First-principles data

We ran r2SCAN on the point defect Ag_Mg in Sr₂MgSO₆ [Fm3̄m, #225] (1 out of 4) and found that its unit-cell parameter a is 7.625 Å, its mean distance between the dopant and its 6 nearest neighbours is 2.206 Å and its relative change in volume per atom is 3.869 %. When the InAlAsSb(112̄0) surface [R3m, #160] (film thickness 4.3 Å) is calculated with r2SCAN, the calculated band gap is 1.83 eV. We ran PBEsol on the (110) surface of CrMn2Ni [P4/mmm] (4.1 Å film) (remark: doubtful) and found that its work function Φ is 4.73 eV. When the (010) surface of Ca3Pd2Sn3 [C2/m] (4.6 Å film) is calculated with PBEsol, the work function Φ is 3.51 eV. We ran BLYP on Cu₆AuSn [P6̄m2, #187] (remark: doubtful: it includes the strain energy of another functional's geometry) and found that its enthalpy of formation is 0.11 eV/atom. When the point defect Sb_Ir⁰ in LaIrSbO [P4/nmm, #129] (simulation box of 32 atoms) is calculated with HSE06, the density of states N(E) averaged over approximately EF ± 0.4 eV is 0.187 states/eV per atom. We ran mBEEF on the KSrRhH₆(110) surface [F4̄3m, #216] (film thickness 10.8 Å) (remark: doubtful: it includes the strain energy of another functional's geometry) and found that its surface formation energy is 0.41 J/m². We ran PBEsol+DMFT on VZnGa₂ [I4̄m2, #119] and found that its calculated band gap is 0.00 eV. We ran r2SCAN+rVV10 on W substituting for Mo (site 1 of 2) in alpha-NiMoO4 [C2/m] (25% W) and found that its net μ_spin per cell is 8 μ_B and its largest atomic spin magnetic moment is 1.662 μ_B. When a neutral Bi interstitial in CsRbCa2Bi2 [P4mm] (24-atom cell) is calculated with PBEsol, the calculated energy gap between occupied and unoccupied states is 0.000 eV. We ran PBEsol on the point defect As_Si in SmCuSi [P6₃/mmc, #194] (1 out of 8) and found that its unit-cell parameter a is 4.102 Å, its lattice constant c is 8.080 Å, its mean distance between the dopant and its 3 nearest neighbours is 2.417 Å and its relative change in volume per atom is -0.061 %. We ran HSE06 on the (010) surface of MgPd6Zn5 [Cmmm] (6.1 Å film) and found that its calculated band gap is 0.00 eV.